{"compound": "TlMoReO7", "space_group": "Cmc21", "system": "(010) surface", "method": "r2SCAN+U+rVV10", "surface energy γ [J/m^2]": 0.26}
{"compound": "(10-10) hexagonal FeNiP surface", "space_group": "#189", "method": "r2SCAN meta-GGA", "surface energy γ [J/m^2]": 1.60}
{"compound": "(001) orthorhombic Y₃NTe₃ surface", "space_group": "#62", "method": "r2SCAN+rVV10", "surface energy γ [J/m^2]": 0.45}
{"compound": "Li3Ga2N3", "space_group": "P63mc", "system": "(20-21) surface", "method": "r2SCAN meta-GGA", "remark": "may be polar", "surface energy γ [J/m^2]": 1.22}